Simulation summary

initially bare Mo(110), then modified (added F: 3.6 per nm²), recoil ejection of Mo from the surface, kick along the outward normal to the Mo atom, which has 10 Mo-Mo and 1 Mo-F bonds to the surface and lies 1.43 Å below the highest atom, 0.84 nm² cell at 0 K, one trajectory after a recoil of 8.331 eV by r²SCAN molecular dynamics -> magnetic moment within the Mo's atomic spheres (at 14.27 fs) 0.00 μB, magnetic moment within the Mo's atomic spheres (at 26.73 fs) 2.05 μB, magnetic moment within the Mo's atomic spheres (at 43.61 fs) 3.13 μB, magnetic moment within the Mo's atomic spheres (at 62.63 fs) 3.83 μB, magnetic moment within the Mo's atomic spheres (at 82.24 fs) 4.16 μB, magnetic moment within the Mo's atomic spheres (at 108.39 fs) 4.35 μB